formula & symmetry & case & theory & remark & result \\
\hline
carborundum (SiC) & P6$_{3}$mc, no. 186 & nickel on the silicon sublattice at the Si core of a basal 90° Shockley partial, 4H polytype, Burgers vector 1/3⟨1-100⟩, line along ⟨11-20⟩, glide plane (0001), core structure: glide set, with the single-period reconstruction, one defect per 12.3 Å of line & r2SCAN & - & d$_{NN}$(Ni), bulk, q = -1 1.97 angstrom; Löwdin partial charge of Ni in the bulk for the -1 charge state 1.12 e; local magnetic moment of Ni in the bulk host, charge state -1 (Hirshfeld partitioning) 1.58 μ_B \\
extra Ni atom in amorphous SiO$_{2}$ with one OH group per six Si & - & in the 0 charge state, mean over the most stable site of each cell & r2SCAN & this method missed its lab check; the glass is a bond-switching model & distance from Ni to its nearest neighbor 1.61 angstrom \\